DFT results

HfZrCN [R3m], -0.75% biaxial strain in the (0001) plane by GGA-PBEsol → electronic density of states near the Fermi level (within about 0.2 eV) 0.241 states/eV per atom, Fermi velocity averaged over the Fermi surface 8.467 10⁵ m/s, strain-induced change in total energy 2.274 meV per atom, mean biaxial stress (tension positive) -4.155 GPa
W₄S₇Se [Pm, monoclinic], uniaxial [010] strain of +0.5% by GFN1-xTB (tight binding) → hole effective mass (harmonic mean over directions) 0.668 m_e, strain-induced change in total energy 0.257 meV per atom, uniaxial stress (+ tensile, − compressive) 0.946 GPa